rock-salt CaTe (Fm-3m), at 0.5 GPa by DFT (PBE) -> electron effective mass 0.34 mₑ